Simulation summary

At the r²SCAN level, a (001)-oriented surface of Pd5Se2 (C2/c) (8.2 Å thick film) shows a density of states N(E) averaged over approximately EF ± 0.2 eV of 0.586 states/eV per atom.

At the optB88-vdW level, a (11-20)-oriented surface of VTaB4 (P6/mmm) (4.6 Å thick film) shows a density of states N(E) averaged over approximately EF ± 0.2 eV of 0.454 states/eV per atom.

At the GGA-PBEsol level, a (100)-oriented surface of NiRhLaSi2 (I-4m2) (6.1 Å thick film) shows a density of states N(E) averaged over approximately EF ± 0.2 eV of 0.757 states/eV per atom.

At the GGA-PBEsol level, a (101)-oriented surface of Zn5Sc4Sr (P4/mmm) (10.0 Å thick film) shows a density of states N(E) averaged over approximately EF ± 0.2 eV of 1.098 states/eV per atom.

According to GGA-PBEsol, a (001)-oriented surface of Rh2SrAs2 (P21/c) (16.7 Å thick film) has a density of states N(E) averaged over approximately EF ± 0.2 eV of 0.414 states/eV per atom.

According to HSE, the (001) surface of Pd8AuZn2 (C2/m) (11.8 Å film) has a density of states N(E) averaged over approximately EF ± 0.2 eV of 0.457 states/eV per atom.

According to HISS, a thin (11-20)-oriented layer of IrLa2Ca (film thickness ~8 Å, plane indexed on the ordered lattice, Y replacing the outermost Ca atoms) has a density of states N(E) averaged over approximately EF ± 0.2 eV of 0.769 states/eV per atom, a spin polarisation near the Fermi level of 14.62 % and a largest local magnetic moment (spin contribution) of 0.732 Bohr magnetons.

According to HSE, a thin (110)-oriented layer of Zn2ZrMg (around 9 Å in thickness) has a density of states N(E) averaged over approximately EF ± 0.2 eV of 0.482 states/eV per atom.

According to r2SCAN+D3(BJ), the (11-20) surface of Nb3PdS6 (R-3) (5.8 Å film) has a density of states N(E) averaged over approximately EF ± 0.2 eV of 0.340 states/eV per atom.

According to GGA-PBEsol, a (100)-oriented surface of Ga2Ta4N (Pbam) (7.2 Å thick film) has a density of states N(E) averaged over approximately EF ± 0.2 eV of 0.763 states/eV per atom.

According to GGA-PBEsol, the (100) surface of Au5Ga2Ge2 (C2/m) (10.7 Å film) has a density of states N(E) averaged over approximately EF ± 0.2 eV of 0.382 states/eV per atom.

According to GGA-PBEsol, the (11-20) surface of Ni2AuSn2 (P3m1) (4.3 Å film) has a density of states N(E) averaged over approximately EF ± 0.2 eV of 0.759 states/eV per atom.

According to HSE, a (010)-oriented surface of Ta3Zr2Si4 (P21/c) (6.8 Å thick film) has a density of states N(E) averaged over approximately EF ± 0.2 eV of 0.472 states/eV per atom.

At the r2SCAN+rVV10 level, the (110) surface of Y8Zn2In (C2/m) (14.4 Å film) shows a density of states N(E) averaged over approximately EF ± 0.2 eV of 1.038 states/eV per atom.

According to r²SCAN, a (100)-oriented surface of Cr4V5 (I4/mmm) (8.7 Å thick film) has a density of states N(E) averaged over approximately EF ± 0.2 eV of 1.130 states/eV per atom.

At the GGA-PBEsol level, a (100)-oriented surface of Pd2BaGeAs (I4/mmm) (6.6 Å thick film) (remark: doubtful) shows a density of states N(E) averaged over approximately EF ± 0.2 eV of 0.603 states/eV per atom.